{"compound": "monoclinic Ga2Cs2As2O", "space_group": "#12", "system": "(110) surface, 11.4 Å film", "method": "GGA-PBEsol", "ionization potential [eV]": 3.1}
{"compound": "monoclinic Sr4BaO5", "space_group": "#12", "system": "(010) surface, 5.5 Å film", "method": "LDA", "ionization potential [eV]": 2.3}
{"compound": "Mn2GeO4", "system": "(010) thin film, about 14 Å thick, with Co for the outermost Mn", "method": "HSE", "ionization potential [eV]": 5.7}
{"compound": "rhombohedral LuNa3Cl6", "space_group": "#148", "system": "(10-10) surface, 8.1 Å film", "method": "BLYP+D3", "ionization potential [eV]": 6.5}
{"compound": "monoclinic HfSeTe", "space_group": "#12", "system": "nanosheet, 2 layers", "method": "r2SCAN+D3(BJ)", "ionization potential [eV]": 5.0}
{"compound": "Fe2P2O7", "system": "(010) thin film, about 12 Å thick, with Co for the outermost Fe", "method": "HISS", "remark": "doubtful: this k-mesh is coarse for a metal", "ionization potential [eV]": 6.6}
{"compound": "orthorhombic Ag2GeTe3", "space_group": "#36", "system": "(110) surface, 13.2 Å film", "method": "HISS", "ionization potential [eV]": 5.8}
{"compound": "tetragonal Mg2SeTe", "space_group": "#122", "system": "(110) surface, 4.4 Å film", "method": "r²SCAN", "ionization potential [eV]": 6.4}
{"compound": "RbHgBr3", "space_group": "C2/m", "system": "(110) surface, 8.3 Å film", "method": "rSCAN", "ionization potential [eV]": 7.0}
{"compound": "rhombohedral Ga4InP4As", "space_group": "#160", "system": "(11-20) surface, 3.9 Å film", "method": "r²SCAN", "ionization potential [eV]": 5.7}
{"compound": "Ag2Cr2TiSe6", "space_group": "P-31m", "system": "(10-11) surface, 8.3 Å film", "method": "r²SCAN", "ionization potential [eV]": 5.4}
{"compound": "chalcopyrite-ordered Ga2AsSb", "system": "(110) surface, 6.3 Å film", "method": "TASK", "ionization potential [eV]": 4.9}
{"compound": "orthorhombic ZnMgSe2", "space_group": "#31", "system": "(100) surface, 8.2 Å film", "method": "LDA", "ionization potential [eV]": 6.2}
{"compound": "monoclinic Al3GaN2P2", "space_group": "#8", "system": "(010) surface, 3.5 Å film", "method": "r²SCAN", "ionization potential [eV]": 5.9}
{"compound": "tetragonal LaBaS2F", "space_group": "#129", "system": "(100) surface, 6.3 Å film", "method": "PBEsol+D3(BJ)", "ionization potential [eV]": 3.7}
{"compound": "triclinic WCuO4", "system": "(110) surface, 10.3 Å film", "method": "r²SCAN", "remark": "not the ground state", "ionization potential [eV]": 6.6}